Crystal & Space group & Method & Result \\
\hline
Pd-Pt-Al compound Pd2Pt3Al3 & Immm, #71 & DFT (r2SCAN) & D(EF) with spin-orbit interaction 0.34 per eV per atom \\
Cu-Ga-Sn compound Cu6GaSn & Pmm2, #25 & DFT (r2SCAN) & D(EF) with spin-orbit interaction 0.28 per eV per atom \\
strontium platinum silicide Sr2Pt5Si4 & Fmmm, #69 & DFT (r2SCAN) & D(EF) with spin-orbit interaction 0.44 per eV per atom \\
C15 NaPt2 & Fd-3m, #227 & DFT (r2SCAN) & D(EF) with spin-orbit interaction 0.41 per eV per atom; cohesive energy Ec including the spin-orbit interaction 4.19 eV/atom \\
Y-Ru-Ir compound Y4RuIr & C2/c, #15 & DFT (r2SCAN) & D(EF) with spin-orbit interaction 0.63 per eV per atom; cohesive energy Ec including the spin-orbit interaction 5.34 eV/atom \\
Y-Pt compound YPt8 & I4/mmm, #139 & DFT (r2SCAN) & D(EF) with spin-orbit interaction 1.07 per eV per atom; cohesive energy Ec including the spin-orbit interaction 5.45 eV/atom \\
strontium platinum rhodium oxide SrPt3Rh4O12 & Im-3, #204 & DFT (r2SCAN) & D(EF) with spin-orbit interaction 0.30 per eV per atom \\
thallium silver manganese selenide TlAg3MnSe4 & P-43m, #215 & r2SCAN+rVV10 & D(EF) with spin-orbit interaction 0.42 per eV per atom \\
Sc-Mg-Au compound Sc2MgAu2 & P4/mbm, #127 & DFT (r2SCAN) & D(EF) with spin-orbit interaction 0.70 per eV per atom \\
rubidium lanthanum osmium oxide Rb2LaOsO6 & Fm-3m, #225 & DFT (r2SCAN) & D(EF) with spin-orbit interaction 0.43 per eV per atom; cohesive energy Ec including the spin-orbit interaction 5.08 eV/atom \\
Sc4NiPt2 & R-3m & DFT (r2SCAN) & D(EF) with spin-orbit interaction 0.54 per eV per atom; cohesive energy Ec including the spin-orbit interaction 5.37 eV/atom \\
C1 La2 Mg1 Sb1 & P4/mmm, #123 & DFT (r2SCAN) & D(EF) with spin-orbit interaction 0.38 per eV per atom \\